Calculations on monoclinic Rb6Au3IBr2 (C2/m) with r2SCAN+rVV10 yield a mean Bader basin volume (Rb) of 29.7 Å³, a mean Bader basin volume (Au) of 53.1 Å³, a mean Bader basin volume (I) of 60.2 Å³ and a mean Bader basin volume (Br) of 49.7 Å³.
With hybrid DFT (HSE06), we obtain for trigonal YMgInGe2 (P3m1) a theoretical band gap of 0.0 eV.
With DFT (r2SCAN), we obtain for orthorhombic Cs2PbO3 (Cmcm) a bulk over shear modulus of 3.33, a longitudinal sound speed of 3.04 km/s, a transverse sound speed of 1.41 km/s, a mean sound speed of 1.59 km/s, a Debye temperature of 167 K and a minimum lattice thermal conductivity of 0.41 W/(m K).
With DFT (r2SCAN), we obtain for cubic Y3Pd20Ge6 (Fm-3m) an interband ε2 (3 eV) of 12 and an interband ε2 (5 eV) of 5.3.
Calculations on orthorhombic Mg2TaIr3 (Cmmm) with DFT (r2SCAN) yield a unscreened plasma energy of free electrons of 2.92 eV, a least unscreened plasma energy over polarisations of 1.97 eV, a lowest plasmon of 18.74 eV, a sunlight absorbed by an opaque piece of 46 %, a daylight through a 10 nm film of 25 % and a width of hyperbolic range of 0.00 eV.
Calculations on orthorhombic AuAl (Pnma) with DFT (r2SCAN) yield a states at the Fermi level per eV per atom of its element (Au 5d) of 0.056 and a states at the Fermi level per eV per atom of its element (Al 3p) of 0.23.
Calculations on monoclinic CaPt2InSn (P2_1/m) with DFT (r2SCAN) yield a mean Bader charge (Ca) of 1.48 e, a mean Bader charge (Pt) of -1.30 e, a mean Bader charge (In) of 0.47 e and a mean Bader charge (Sn) of 0.66 e.
Calculations on LaAuSb2 (P4/nmm) with r2SCAN+rVV10 yield a density of 9.23 g/cm³.